First-principles data

[r2SCAN] ordered GaP0.5As0.5 (Cm, #8), (100) plane strained biaxially by -3%: volume = 20.5 Å^3/atom
[PBE+D3] ordered Mg0.2Zn0.8S (R3m, #160): calculated band gap Eg = 2.23 eV
[GW (G₀W₀@PBE)] 2H-CuInO2 (P63/mmc): calculated lowest direct band-gap energy E_dir = 1.651 eV
[SevenNet-0 (machine-learned potential)] Ga3 Ge2 In1 S8 (C222, #21): wavenumber of the lowest-lying optical phonon at the Brillouin zone centre (negative if imaginary) = -191.2 cm-1
[SevenNet-0 (machine-learned potential)] Al1 Cu6 Sn1 (Pmm2, #25): VRH shear modulus G = 24.43 GPa, E_VRH = 68.57 GPa
[PET-OMAD-S (machine-learned potential)] Au1 Cu1 Sb1 (Pmm2, #25), -1.5% (001) biaxial strain, out-of-plane dimension fixed: strain energy = 5.300 meV per atom, average in-plane stress (tensile positive) = -3.264 GPa
[PBEsol] Si4 Ti3 V1 (Pmmm, #47), +1.2% [100] uniaxial strain: DOS near EF (about ±0.2 eV) = 0.644 states/eV per atom, σ_uniaxial (tensile > 0) = 1.696 GPa
[r²SCAN+D4] Ga1 N1 P1 Sb1 (Pm, #6), +1.5% axial strain along [001] at fixed cross-section: calculated band gap Eg = 0.00 eV
[r2SCAN] Hf1 N4 Nb3 (Pm-3m, #221): volume = 10.9 Å^3/atom
[RPBE] ordered Ga1.5Al0.5O3 (Cm, #8): effective mass of electrons = 0.27 mₑ
[HSE06] ordered MgS0.5Se0.5 (R3m, #160): calculated band gap Eg = 3.62 eV
[PW91] Ag5 Sr2 Zn5 (P6mm, #183), (0001) plane strained biaxially by +0.5% (remark: doubtful): DOS near EF (about ±0.4 eV) = 0.474 states/eV per atom